{"compound": "PtAgPS2", "space_group": "P21/c", "method": "a calculation of effective masses (r²SCAN on HSE06's structure, without spin-orbit coupling)", "density-of-states mass of the electrons [mₑ]": 1.56, "density-of-states mass of the holes [mₑ]": 2.89, "mean hole mass [mₑ]": 2.01, "electrons' least distance to the next band, among the states near their edge [eV]": 0.17, "electron mass in the lightest direction [mₑ]": 0.45, "electron mass in the heaviest direction [mₑ]": 1.09}
{"compound": "MgTeO4", "space_group": "P21/c", "method": "DFT (r2SCAN)", "density-of-states mass of the electrons [mₑ]": 0.45, "density-of-states mass of the holes [mₑ]": 1.95, "electrons' least distance to the next band, among the states near their edge [eV]": 3.02, "electron mass in the lightest direction [mₑ]": 0.40, "electron mass in the heaviest direction [mₑ]": 0.57, "distance from the electrons' edge to the other spin's [eV]": 0.00}
{"compound": "Cu7AsS6", "space_group": "P213", "method": "DFT (r2SCAN)", "density-of-states mass of the electrons [mₑ]": 0.35, "density-of-states mass of the holes [mₑ]": 9.31, "electrons' least distance to the next band, among the states near their edge [eV]": 1.25, "electron mass in the lightest direction [mₑ]": 0.40, "electron mass in the heaviest direction [mₑ]": 0.40, "distance from the electrons' edge to the other spin's [eV]": 0.00}
{"compound": "niobium dioxyfluoride (NbO2F)", "space_group": "Cc", "method": "r²SCAN+rVV10", "density-of-states mass of the electrons [mₑ]": 1.66, "density-of-states mass of the holes [mₑ]": 8.29, "electrons' least distance to the next band, among the states near their edge [eV]": 0.16, "electron mass in the lightest direction [mₑ]": 0.45, "electron mass in the heaviest direction [mₑ]": 15.9, "distance from the electrons' edge to the other spin's [eV]": 0.00}
{"compound": "Tm2SrS4", "space_group": "Pnma", "method": "DFT (r2SCAN)", "density-of-states mass of the electrons [mₑ]": 0.57, "density-of-states mass of the holes [mₑ]": 1.39, "electrons' least distance to the next band, among the states near their edge [eV]": 0.31, "electron mass in the lightest direction [mₑ]": 0.29, "electron mass in the heaviest direction [mₑ]": 1.03, "distance from the electrons' edge to the other spin's [eV]": 0.00}
{"compound": "PbCa3Se4", "space_group": "Pmmm", "method": "DFT (r2SCAN)", "density-of-states mass of the electrons [mₑ]": 1.03, "density-of-states mass of the holes [mₑ]": 0.51, "electrons' least distance to the next band, among the states near their edge [eV]": 0.08, "electron mass in the lightest direction [mₑ]": 0.08, "electron mass in the heaviest direction [mₑ]": 2.00, "distance from the electrons' edge to the other spin's [eV]": 0.00}
{"compound": "strontium zinc oxide (SrZnO2)", "space_group": "Pnma", "method": "DFT (r2SCAN)", "density-of-states mass of the electrons [mₑ]": 0.34, "density-of-states mass of the holes [mₑ]": 7.38, "electrons' least distance to the next band, among the states near their edge [eV]": 1.27, "electron mass in the lightest direction [mₑ]": 0.31, "electron mass in the heaviest direction [mₑ]": 0.39, "distance from the electrons' edge to the other spin's [eV]": 0.00}
{"compound": "CsCdNO3Br2", "space_group": "P63/mmc", "method": "r²SCAN+rVV10", "density-of-states mass of the electrons [mₑ]": 2.05, "density-of-states mass of the holes [mₑ]": 6.78, "electrons' least distance to the next band, among the states near their edge [eV]": 0.00, "electron mass in the lightest direction [mₑ]": 1.53, "electron mass in the heaviest direction [mₑ]": 5.10, "distance from the electrons' edge to the other spin's [eV]": 0.00}
{"compound": "VAlO3", "space_group": "R-3", "method": "r²SCAN+rVV10", "density-of-states mass of the electrons [mₑ]": 7.75, "density-of-states mass of the holes [mₑ]": 5.97, "electrons' least distance to the next band, among the states near their edge [eV]": 0.21, "electron mass in the lightest direction [mₑ]": 3.72, "electron mass in the heaviest direction [mₑ]": 16.55, "distance from the electrons' edge to the other spin's [eV]": 0.00}